Calculated properties

ZrPtPd₂ [Cmcm, no. 63], (001) surface, 6.9 Å film by HSE06 hybrid DFT -> D(E) averaged from about 0.2 eV below to about 0.2 eV above EF 0.237 states/eV per atom
NbMnFeAl [F-43m, no. 216], (110) surface, 6.2 Å film by DFT-LDA -> D(E) averaged from about 0.2 eV below to about 0.2 eV above EF 0.988 states/eV per atom, electron spin polarization in an energy window around EF -29.06 %, highest spin moment of any atom 2.308 μB
MoAlSb, slab model of the (100) surface, about 9 Å thick by DFT-LDA -> D(E) averaged from about 0.2 eV below to about 0.2 eV above EF 0.796 states/eV per atom
Ca₄PtAu [C2/c, no. 15], (001) surface, 8.2 Å film by DFT (PBEsol) -> D(E) averaged from about 0.2 eV below to about 0.2 eV above EF 0.618 states/eV per atom
dimolybdenum carbide [R-3m, no. 166], (11-20) surface, 8.9 Å film by DFT (PBEsol) -> D(E) averaged from about 0.2 eV below to about 0.2 eV above EF 0.824 states/eV per atom
BaLaZn2Si2 [P-3m1], (11-20) surface, 6.4 Å film by r2SCAN meta-GGA (remark: doubtful) -> D(E) averaged from about 0.2 eV below to about 0.2 eV above EF 0.517 states/eV per atom
Mg₂RuGa [P6₃/mmc, no. 194], (10-10) surface, 7.5 Å film by r²SCAN+SOC -> D(E) averaged from about 0.2 eV below to about 0.2 eV above EF 0.446 states/eV per atom
Zr2Ni2In [Cmmm], (110) surface, 11.3 Å film by r2SCAN meta-GGA -> D(E) averaged from about 0.2 eV below to about 0.2 eV above EF 0.770 states/eV per atom
VRh₃ [P6₃/mmc, no. 194], (0001) surface, 6.4 Å film by HSE12 -> D(E) averaged from about 0.2 eV below to about 0.2 eV above EF 0.472 states/eV per atom
ScZrIn [P6₃/mmc, no. 194], (10-10) surface, 8.6 Å film by rev-vdW-DF2 (remark: doubtful: the cells may differ in a second way, such as a distortion that only some of them made, so their differences needn't come from the stated change) -> D(E) averaged from about 0.2 eV below to about 0.2 eV above EF 1.231 states/eV per atom
V₂Au₃ [P4/nmm, no. 129] by DFT (PBEsol) (remark: doubtful: the cells may be in different spin or electronic states, so their differences needn't come from the stated change) -> D(E) averaged from about 0.2 eV below to about 0.2 eV above EF 0.887 states/eV per atom, electron spin polarization in an energy window around EF 30.96 %
BaMgAl₂Si [Imm2, no. 44] by optB88-vdW -> D(E) averaged from about 0.2 eV below to about 0.2 eV above EF 0.263 states/eV per atom
BaCaZn [I4mm], (110) surface, 13.6 Å film by r²SCAN+SOC -> D(E) averaged from about 0.2 eV below to about 0.2 eV above EF 0.927 states/eV per atom
ScGeTe [P4/nmm], (100) surface, 13.4 Å film by r2SCAN meta-GGA -> D(E) averaged from about 0.2 eV below to about 0.2 eV above EF 0.533 states/eV per atom
VW₂ [I4/mmm, no. 139], (001) surface, 13.9 Å film by DFT-LDA -> D(E) averaged from about 0.2 eV below to about 0.2 eV above EF 1.072 states/eV per atom
Sc₄InGeC₂ [P-6m2, no. 187] by r2SCAN meta-GGA -> D(E) averaged from about 0.2 eV below to about 0.2 eV above EF 0.314 states/eV per atom
La₂Sc₂Sb₂P [I4/mmm, no. 139], (100) surface, 12.0 Å film by DFT (PBEsol) -> D(E) averaged from about 0.2 eV below to about 0.2 eV above EF 1.057 states/eV per atom
Y5SiSe4 [I4/m], (100) surface, 18.1 Å film by r²SCAN+SOC -> D(E) averaged from about 0.2 eV below to about 0.2 eV above EF 0.380 states/eV per atom
TaV₅C₆ [C2/m, no. 12], (010) surface, 13.3 Å film by MS1 -> D(E) averaged from about 0.2 eV below to about 0.2 eV above EF 0.481 states/eV per atom
Ta₂Fe₃Co, slab model of the (10-10) surface, about 12 Å thick (on the ordered crystal's own axes), with Ru for the outermost Fe by HSE03 -> D(E) averaged from about 0.2 eV below to about 0.2 eV above EF 0.670 states/eV per atom, electron spin polarization in an energy window around EF 19.42 %, highest spin moment of any atom 3.067 μB
Sc₄Rh₂Ga [R-3m, no. 166], (0001) surface, 14.5 Å film by r2SCAN meta-GGA -> D(E) averaged from about 0.2 eV below to about 0.2 eV above EF 0.549 states/eV per atom
YPt₂In, slab model of the (010) surface, about 9 Å thick (on the ordered crystal's own axes), with Ga for the outermost In by HISS -> D(E) averaged from about 0.2 eV below to about 0.2 eV above EF 0.352 states/eV per atom
TaTe2 [R3m], sheet, 3 layers by r²SCAN+rVV10 -> D(E) averaged from about 0.2 eV below to about 0.2 eV above EF 0.865 states/eV per atom
Zr2CoSi [Pmc21], (010) surface, 10.6 Å film by r²SCAN+rVV10 -> D(E) averaged from about 0.2 eV below to about 0.2 eV above EF 0.975 states/eV per atom